DFT results

LiIrS₂ (P-3m1) by WC (remark: doubtful) → mean electron mass 0.42 m_e
Sc₂SiO₅ (scandium monosilicate) (I4₁/amd) by mBEEF → mean electron mass 0.86 m_e
ZnSiO₃ (zinc metasilicate) (P-1) by DFT-PBEsol → mean electron mass 0.42 m_e
BaZnSbH (P3m1) by DFT (r2SCAN) → mean electron mass 0.17 m_e
CsSiSe₃ (P-1) by DFT (r2SCAN) (remark: doubtful: two programs disagree under PBEsol) → mean electron mass 0.78 m_e
AgMg₂AlSe₄ (I-42m) by mBJ → mean electron mass 0.24 m_e
CuAl₂AsTe₂ (I-4m2) by LDA+U → mean electron mass 0.21 m_e
Al₄PAs₂Sb (R3m) by DFT-PBEsol → mean electron mass 0.33 m_e